Within RS-DDH, a P-for-S substitution in Mg3S2Se (Immm, No. 71) (on 1 of 18 sublattice sites) is found to have a net spin moment of the cell of 1 μB and a largest spin moment on one atom of 0.434 μB.
Within SevenNet-0+D3(BJ) (machine-learned potential), HMgOF (Pmn21) is found to have a shear modulus (Hill average) of 51.88 GPa, a Young's modulus (Hill average) of 129.8 GPa, a Poisson's ratio (Hill average) of 0.251, a longitudinal speed of sound in a polycrystal of 7.407 km/s, a transverse speed of sound in a polycrystal of 4.272 km/s and an elastic Debye temperature of 683.8 K.
a (101)-oriented VTi2Ge2 surface (P4/mbm, No. 127) (6.2 Å thick film) was studied in PBEsol, where its work function equals 4.1 eV.
A two-dimensional structure of NbS2F2 (P-1, No. 2) (1-layer) was studied in HISS, where its ionization energy equals 6.6 eV.
Within r²SCAN, a (100)-oriented BaCaCdAsBi surface (Cmc2_1, No. 36) (6.8 Å thick film) is found to have a mean distance to the nearest neighbour of 2.911 Å, a distance between the film's outermost nuclei of 5.648 Å and a shortest distance between two atoms of 2.606 Å.
Within HSE06, a neutral Cr monovacancy in CrMoWC3 (P3m1, No. 156) (24-atom supercell, referenced to the pure elements) (remark: doubtful: it includes the strain energy of another functional's geometry) is found to have a defect formation energy of 5.1 eV.
Within PBEsol, MgAsP (Pna21) is found to have a transverse speed of sound in a polycrystal of 2.535 km/s and an elastic Debye temperature of 289.8 K.
Within r²SCAN, SnHf2Ca3N6 (C2/m, No. 12) is found to have a calculated band gap of 1.5 eV.
Within r2SCAN+D3(BJ), a Zr-for-W substitution (site 2 of 2) in MoTiW2Se8 (Cm, No. 8) (on 1 of 4 sublattice sites) (remark: doubtful: the cell may not be fully relaxed) is found to have a density of states within about 0.4 eV of the Fermi level of 0.525 states/eV per atom.
A neutral O interstitial in Ta2CaO6 (C2/m, No. 12) (36-atom supercell, referenced to the pure elements) was studied in MACE-MPA-0 (machine-learned potential), where its defect formation energy equals 0.9 eV.
a (11-20)-oriented HgNa2K2As2 surface (R-3m, No. 166) (5.3 Å thick film) was studied in HISS, where its calculated smallest direct gap equals 1.534 eV.
Within r²SCAN, Sn8Co4Rh4SrBa3 (I4mm, No. 107) is found to have a density of states within about 0.4 eV of the Fermi level of 0.812 states/eV per atom and an energy of mixing from BaRhCoSn2 and SrRhCoSn2 in the P4/nmm structure of 1.571 meV/atom.
Within r2SCAN+SOC, a neutral Y monovacancy in In6Y2La (P6/mmm, No. 191) (27-atom simulation cell) is found to have a density of states within about 0.4 eV of the Fermi level of 0.526 states/eV per atom.
HgMnSe2 (P6_3/mmc, No. 194) was studied in r²SCAN, where its lattice constant a equals 3.541 Å and its lattice constant c equals 19.07 Å.
Within PBEsol, Sn2HfSiO8 (Immm, No. 71) is found to have a static permittivity of 25.
A Rh-for-Si substitution in orthorhombic SiS2 (10% Rh doping) was studied in rVV10, where its net spin moment of the cell equals 1 μB and its largest spin moment on one atom equals 0.403 μB.
IrF4 (Fdd2) was studied in PBEsol, where its volume equals 13 Å³/atom.
Within rev-vdW-DF2, a (100)-oriented Cu2LuSi2 surface (I4/mmm, No. 139) (7.7 Å thick film) (remark: doubtful) is found to have a density of states within about 0.2 eV of the Fermi level of 0.492 states/eV per atom.
A neutral Al antisite on the Zr site in Al2PdPtZr2 (P-6m2, No. 187) (36-atom simulation cell) was studied in r²SCAN, where its density of states within about 0.4 eV of the Fermi level equals 0.547 states/eV per atom.
Mn6Fe4CoGe (Amm2) was studied in PET-OMat-S (machine-learned potential), where its volume equals 12 Å³/atom.
A Li-for-Na substitution in TlNaFr2Cl6 (Fm-3m, No. 225) (on 1 of 4 sublattice sites) was studied in HSE06, where its substitution energy equals 0.3 eV.
A Pd-for-Al substitution in 3R-AlCuO2 (on 1 of 13 sublattice sites) was studied in PBEsol, where its net spin moment of the cell equals 1 μB and its largest spin moment on one atom equals 0.544 μB.
Within HSE06@PBE, a (0001)-oriented SiGe surface (P-6m2, No. 187) (film thickness: 19.3 Å, termination: H) is found to have a calculated band gap of 1.1 eV. Experimentally, Si0.5Ge0.5 (alloy, amorphous) has an optical gap of 1.43 eV (film, hydrogenated a-Si,Ge:H, about 50 at.% Ge, magnetron sputtered, Tauc plot).
a (110)-oriented RuCs2Cl6 surface (Fm-3m, No. 225) (10.7 Å thick film) was studied in r2SCAN+D3(BJ), where its largest spin moment on one atom equals 1.460 μB.